Computed values

transition-state theory on r2SCAN+rVV10 (no better than guessing on published processes) predicts that the initial uptake of MoO2Cl2 after the inhibitor phenol (100 Pa; a layer with a one-molecule gap in each cell wherever it stays) on bare Mo(110) vs. amorphous Si3N4 (4.3 nm⁻² NH2, 4.3 nm⁻² NH) (precursor pressure of 10 Pa) (remark: this method missed its lab check on sticking probabilities; first steps on ideal surfaces, not a film's selectivity; one patch of a glass that a learned potential made; the slab has a lower form; this approach missed its lab check on selectivity; uptake on Mo(110) may be too high) has a log10 of the uptake rate on Mo(110) over that on Si3N4 (250 °C) of 1.4.